Formula, Space group, Functional, Remark, B/G, Longitudinal wave speed cL [km/s], Shear sound velocity [km/s], Average elastic wave velocity vm [km/s], Debye temperature TD [K], κ_min [W/m·K]
Al5Ba2Ca3In, No. 187, DFT (r2SCAN), "metallic, and in good metals electrons carry most of the heat", 1.59, 4.43, 2.59, 2.87, 281, 0.58
Cu2LaNi, No. 2, DFT (r2SCAN), "metallic, and in good metals electrons carry most of the heat", 3.35, 4.03, 1.86, 2.10, 243, 0.65
AsSe3Te2Y6, No. 12, r²SCAN+rVV10, "metallic, and in good metals electrons carry most of the heat", 1.89, 4.65, 2.59, 2.89, 292, 0.63
BiSe6Sn3, No. 11, r²SCAN+rVV10, "metallic, and in good metals electrons carry most of the heat", 2.18, 2.85, 1.52, 1.70, 167, 0.36
SrSnTe2, R-3m, r²SCAN+rVV10, -, 1.69, 3.63, 2.09, 2.32, 211, 0.41
BaCu5P2Zn, No. 123, DFT (r2SCAN), "metallic, and in good metals electrons carry most of the heat", 2.38, 4.46, 2.32, 2.59, 305, 0.79
Ba5VN5, C2/m, r²SCAN+rVV10, -, 2.27, 3.23, 1.70, 1.90, 194, 0.43
GaO2Pt, No. 166, DFT (r2SCAN), "metallic, and in good metals electrons carry most of the heat", 2.31, 5.61, 2.94, 3.29, 438, 1.3
Mo3Ta2V3, No. 71, DFT (r2SCAN), "metallic, and in good metals electrons carry most of the heat", 4.07, 5.17, 2.22, 2.51, 302, 0.87
Ga3Ti4W, No. 139, DFT (r2SCAN), "metallic, and in good metals electrons carry most of the heat", 2.82, 5.27, 2.58, 2.90, 346, 0.93
Ag3As2O8Sc, No. 12, DFT (r2SCAN), -, 5.37, 4.65, 1.80, 2.04, 255, 0.81
Zr4PS5, C2/m, DFT (r2SCAN), "metallic, and in good metals electrons carry most of the heat", 1.63, 5.65, 3.28, 3.64, 392, 0.89
FeLaNiP2, No. 119, DFT (r2SCAN), "metallic, and in good metals electrons carry most of the heat", 1.93, 5.34, 2.96, 3.29, 385, 0.97
Ga7La2Ni, No. 99, DFT (r2SCAN), "metallic, and in good metals electrons carry most of the heat", 1.88, 4.49, 2.50, 2.79, 308, 0.73
AlPd4Si3Y2, No. 115, DFT (r2SCAN), "metallic, and in good metals electrons carry most of the heat", 2.73, 5.47, 2.71, 3.05, 351, 0.91
CaIrO6Zr, No. 163, DFT (r2SCAN), -, 2.13, 5.45, 2.93, 3.27, 410, 1.1